Computed values

1. Li2CdSnS4 (#121): PBEsol (remark: without LO-TO splitting) top zone-centre optical mode 387 cm⁻¹